{"formula": "clean TiN (100) facet", "case": "octylphosphonic acid adsorbed, surface cell area 1.78 nm², p = 10 Pa", "xc": "transition-state theory on rev-vdW-DF2//r²SCAN+rVV10", "remark": "not checked against measurements; crowded by its periodic images; the adsorbed molecule has all but reacted", "base-10 logarithm of the equilibrium fractional coverage of the intact adsorbate at 250 °C, without reactions": -1.9}
{"formula": "amorphous SiO2 surface with an OH density of 4.1 nm⁻²", "case": "butylsilane adsorbed, surface cell area 1.45 nm², p = 10 Pa", "xc": "transition-state theory on optB88-vdW//r²SCAN+rVV10", "remark": "not checked against measurements; one patch of a glass that a learned potential made; the slab has a lower form", "base-10 logarithm of the equilibrium fractional coverage of the intact adsorbate at 250 °C, without reactions": -4.9}
{"formula": "amorphous Al2O3 surface with an OH density of 7.2 nm⁻²", "case": "H2O adsorbed on a full inhibitor layer of aniline (bound by aniline + OH* → C6H6N* + H2O; 4.5 per nm²), surface cell area 1.11 nm², p = 10 Pa", "xc": "transition-state theory on optB88-vdW//r²SCAN+rVV10", "remark": "r2SCAN+rVV10 missed its lab check on layers' densities and losses; one patch of a glass that a learned potential made; the slab has a lower form", "base-10 logarithm of the equilibrium fractional coverage of the intact adsorbate at 250 °C, without reactions": -4.4}
{"formula": "amorphous HfO2 surface with an OH density of 6.7 nm⁻²", "case": "MoO2Cl2 adsorbed on a full inhibitor layer of aniline (bound by aniline + OH* → C6H6N* + H2O; 4.2 per nm²), less one molecule per cell,, surface cell area 1.19 nm², p = 10 Pa", "xc": "transition-state theory on rev-vdW-DF2//r²SCAN+rVV10", "remark": "not checked against measurements; one patch of a glass that a learned potential made; the adsorbed precursor has a lower state, perhaps behind a barrier; with estimated vibrations", "base-10 logarithm of the equilibrium fractional coverage of the intact adsorbate at 400 °C, without reactions": -7.7}
{"formula": "β-Si3N4(0001) with mixed OH/NH termination (6.0 and 6.0 groups per nm², respectively)", "case": "bis(dimethylamino)dimethylsilane adsorbed, surface cell area 1.50 nm², p = 10 Pa", "xc": "transition-state theory on rev-vdW-DF2//r²SCAN+rVV10", "remark": "not checked against measurements; the slab has a lower form", "base-10 logarithm of the equilibrium fractional coverage of the intact adsorbate at 250 °C, without reactions": -5.9}
{"formula": "clean Mo(110)", "case": "iodoethane adsorbed, surface cell area 1.12 nm², p = 10 Pa", "xc": "transition-state theory on rev-vdW-DF2//r²SCAN+rVV10", "remark": "this method missed its lab check on desorption", "base-10 logarithm of the equilibrium fractional coverage of the intact adsorbate at 250 °C, without reactions": -0.1}
{"formula": "amorphous TiO2 surface with an OH density of 4.1 nm⁻²", "case": "tetrakis(dimethylamido)hafnium adsorbed on a full inhibitor layer of pyridine (bound by pyridine + H* → C5H6N*; 1.4 per nm²), less one molecule per cell,, surface cell area 1.46 nm², p = 10 Pa", "xc": "transition-state theory on rev-vdW-DF2//r²SCAN+rVV10", "remark": "not checked against measurements; one patch of a glass that a learned potential made; with estimated vibrations", "base-10 logarithm of the equilibrium fractional coverage of the intact adsorbate at 250 °C, without reactions": -2.4}
{"formula": "clean W(110)", "case": "HfI4 adsorbed on a full inhibitor layer of acetylacetone (enol) (bound by Hacac → C5H7O2* + ½ H2; 2.7 per nm²), less one molecule per cell,, surface cell area 1.48 nm², p = 10 Pa", "xc": "transition-state theory on r²SCAN+rVV10", "remark": "not checked against measurements; with estimated vibrations", "base-10 logarithm of the equilibrium fractional coverage of the intact adsorbate at 250 °C, without reactions": 0.0}